Computed values

compound & method & surface energy σ [J/m²] \\
\hline
(110) half-Heusler yttrium platinum antimonide surface & r²SCAN & 1.24 \\